First-principles data

Calculations on Ni substituting for Fe in Sc3FeSi3 (C2/m) (1 in 6) with HSE06 (remark: doubtful: it includes the strain energy of another functional's geometry) yield a substitution energy of -1.82 eV.
With vdW-DF3-opt2, we obtain for an Au-for-Pt substitution in Pt3NiSe8 (R-3m, No. 166) (1 of 12 replaced) (remark: doubtful: it includes the strain energy of another functional's geometry) a substitution energy of 1.52 eV.